Formula  Symmetry  Theory  Remark  Mixing energy relative to CdHg4Se5 and CdHg4S5 in the I-4 structure [meV/atom]
monoclinic ordered Cd0.2Hg0.8Se0.4S0.6  C2, No. 5  r²SCAN+D3(BJ)  doubtful: it includes the strain energy of another functional's geometry  4.095